DFT results

PBEsol run on TiBi2 (100) surface (space group No. 70), thickness t = 5.7 Å finished: surface energy per unit area = 0.70 J/m^2
HSE12s run on Pd4AgO8 (110) surface (space group No. 12), thickness t = 15.6 Å (remark: doubtful: it includes the strain energy of another functional's geometry) finished: surface energy per unit area = 0.68 J/m^2
LDA run on K2OsO2Cl4 (101) surface (space group No. 139), thickness t = 5.4 Å (remark: doubtful: it includes the strain energy of another functional's geometry) finished: surface energy per unit area = 0.14 J/m^2
PET-OMat-S (machine-learned potential) run on TiIn (110) surface (space group No. 51), thickness t = 10.2 Å finished: surface energy per unit area = 1.16 J/m^2
r2SCAN+rVV10 run on NiSnSb (100) surface (space group No. 31), thickness t = 10.3 Å finished: surface energy per unit area = 1.18 J/m^2
PBEsol run on MoRu2 (110) surface (space group No. 12), thickness t = 10.5 Å finished: surface energy per unit area = 3.37 J/m^2
HSE06 run on Sc2Fe2CSn2 (010) surface (space group No. 12), thickness t = 5.1 Å (remark: doubtful: it includes the strain energy of another functional's geometry) finished: surface energy per unit area = 1.67 J/m^2
SG4 run on BaNiF6 (11-20) surface (space group No. 166), thickness t = 7.3 Å (remark: doubtful: it includes the strain energy of another functional's geometry) finished: surface energy per unit area = 0.16 J/m^2
PBEsol run on Sc2AsSb (space group P4/mmm), (110) surface, 14.0 Å film finished: surface energy per unit area = 0.63 J/m^2
PBEsol run on MgCd4Se5 (010) surface (space group No. 8), thickness t = 6.4 Å finished: surface energy per unit area = 0.40 J/m^2
LDA run on AgCu6 (110) surface (space group No. 71), thickness t = 4.2 Å (remark: doubtful: it includes the strain energy of another functional's geometry) finished: surface energy per unit area = 1.61 J/m^2
r2SCAN+D3(BJ)-ATM run on BaAgBiS3 (001) surface (space group No. 11), thickness t = 8.8 Å finished: surface energy per unit area = 0.48 J/m^2
HSE06 run on Ca6AuAg (100) surface (space group No. 139), thickness t = 13.0 Å (remark: doubtful: it includes the strain energy of another functional's geometry) finished: surface energy per unit area = 0.50 J/m^2
optB88-vdW run on MgZn2O3 (11-20) surface (space group No. 164), thickness t = 7.5 Å (remark: doubtful: it includes the strain energy of another functional's geometry) finished: surface energy per unit area = 2.15 J/m^2
PET-MAD-S 1.6 (machine-learned potential) run on InAlAs2 (space group P3m1), (11-20) surface, 16.6 Å film finished: surface energy per unit area = 0.57 J/m^2
HISS run on Y2Sc4Sn3O2 (101) surface (space group No. 139), thickness t = 4.3 Å (remark: doubtful: it includes the strain energy of another functional's geometry) finished: surface energy per unit area = 1.18 J/m^2